| Formula | Symmetry | Case | Method | Remark | Result |
|---|---|---|---|---|---|
| α-cristobalite SiO<sub>2</sub>(101) slab with single (Q3) silanols at a coverage of 4.9 nm⁻² | - | N atom (in C2H8NOSi; bonded to 2 C and Si) of the adsorbed product of the step O-SiH(NMe2)2* + H2O → O-SiH(NMe2)(OH)* + HNMe2 (earlier: SiH(NMe2)3 binds at O-H and loses NMe2 as HNMe2), coverage 0.61 per nm² | HSE06 ΔSCF on r2SCAN+rVV10 geometries | not checked against measurements; the product may have lower forms | core-level N 1s binding-energy shift (relative to N bonded to 2 C and Si in gaseous SiH(NMe2)3) 0.47 eV |
| 0.25 ML O(hcp)/Ru(0001)-(2×2) | - | F atom (bonded to Si, and to Ru of the surface) of intact adsorbed SiMe3F, coverage 0.99 per nm² | PBEsol ΔSCF on r2SCAN+rVV10 geometries | not checked against measurements | core-level F 1s binding-energy shift (relative to F bonded to Si in gaseous SiMe3F, after adding the adsorbate-free surface's work function) -0.53 eV |
| reaction H<sub>2</sub>O* + F* → HF* + OH* on the W(110) surface | - | - | harmonic transition-state theory on r2SCAN+rVV10//rev-vdW-DF2 | the same calculation in rev-vdW-DF2 missed its lab check on barriers; a lower minimum lies just before the saddle | log10 of the forward rate constant in s⁻¹ (200 °C, per site at unit coverages) 8.3; log10 of the forward rate constant in s⁻¹ (300 °C, per site at unit coverages) 9.0; log10 of the forward rate constant in s⁻¹ (400 °C, per site at unit coverages) 9.6 |
| the aqueous cleavage of the Si-H bond of Si(SiH3)2(OH)-H (a cluster model of silicon) by F⁻ | - | 3 further explicit waters, etchant at 1 mol/L, associative path | LC-ωPBE-D3(BJ)/SMD//B3LYP-D4 | this method missed its lab check | Gibbs energy barrier at 25 °C (largest rise from the reactants or any minimum reached first) 91.6 kJ/mol; log10 of the Eyring rate per bond in s⁻¹ (25 °C, 1 mol/L of etchant) -3.2 |
| uncovered (0001) face of cobalt | - | C atom (bonded to 3 H and Si; one of 3 alike) of intact adsorbed SiMe3(NMe2), coverage 1.19 per nm² | PBEsol ΔSCF on r2SCAN+rVV10 geometries | not checked against measurements; the hole is probably overscreened in this small cell | core-level C 1s binding-energy shift (relative to C bonded to 3 H and Si in gaseous SiMe3(NMe2), after adding the adsorbate-free surface's work function) -0.63 eV |
| gas-phase reaction of CpNi(η³-C3H5) with BH<sub>3</sub> to give CpNiH and BH<sub>2</sub>CH<sub>2</sub>CHCH<sub>2</sub> | - | - | r2SCAN-D4//ωB97X-D3(BJ) | not checked against measurements | transition-state enthalpy at 298 K (relative to the separated reactants, singlet path, step 1 of 2) 7.7 kJ/mol |
| the transition state of the gas-phase addition WOF4 + SiH2Cl2 → W(SiH2ClO)ClF4 | - | singlet path | ωB97X-D3(BJ) | - | Si-Cl distance (breaking bond) 2.40 Å; Si-Cl Mayer bond order (breaking bond) 0.58; W-Cl distance (forming bond) 2.45 Å; W-Cl Mayer bond order (forming bond) 0.66; Si-O distance (forming bond) 1.85 Å; Si-O Mayer bond order (forming bond) 0.64 |
| otherwise clean Si<sub>0.5</sub>Ge<sub>0.5</sub>(001)-2×1 | - | reaction H* + H* → H2(g) (recombinative desorption) at neighbouring atoms of two dimers in one row (Si-H and Si-H), 2.46 nm² cell | transition-state theory on r2SCAN+rVV10 | this method missed its lab check on barriers; one random arrangement of the alloy | log10 of the rate constant of crossing the barrier in s⁻¹ (400 °C) -1.3; log10 of the rate constant of crossing the barrier in s⁻¹ (600 °C) 2.0; log10 of the rate constant of crossing the barrier in s⁻¹ (800 °C) 4.2; log10 of the rate constant of crossing the barrier in s⁻¹ (1000 °C) 5.6 |
| cleavage of hydrogen from surface-bound H<sub>2</sub>O, with OH and H both staying adsorbed, on C54-TiSi<sub>2</sub>(111) terminated by silicon | - | - | rev-vdW-DF2 | - | O-H distance in the transition state (breaking bond) 1.29 Å; magnitude of the transition state's imaginary frequency (rigid slab) 1294 cm-1; net Bader charge on the adsorbate in the transition state -0.51 e; zero-point correction to the forward barrier -0.18 eV |
| indium gallium zinc oxide | No. 160 | Gd replacing Ga, with the pure elements as reservoirs | rev-vdW-DF2 with HSE06 band edges | the guest's 4f shell is frozen; not checked against measurements | formation energy with Fermi level in mid gap -2.40 eV; most stable charge with Fermi level in mid gap 0.00 e |
| β-Si3N4(0001) with 6.0 NH2 and 6.0 NH per nm² | - | reaction N-GaMe2* + NH3 → N-GaMe(NH2)* + CH4 (co-reactant's ligand exchange; following N-H* + GaMe3 → N-GaMe2* + CH4; the grafted Ga is bonded to one N and one NH2 of the surface), 1.50 nm² cell | r2SCAN+rVV10 | not checked against measurements | adsorption energy before reaction (negative if bound) -0.46 eV; reaction energy (from the separated reactants to the separated products) -0.60 eV; reaction energy (from the separated reactants to the separated products, at the best site found) -0.89 eV; reaction energy (from the separated reactants to the adsorbed products, before desorption) -0.77 eV; desorption energy of the gaseous product 0.17 eV |
| the gas-phase dissociative ionization e⁻ + InMe2(SMe) → InMe(SMe)⁺ + CH3 + 2 e⁻ | - | - | r2SCAN-D4//ωB97X-D3(BJ) | not checked against measurements | thermochemical threshold energy at 0 K 8.78 eV |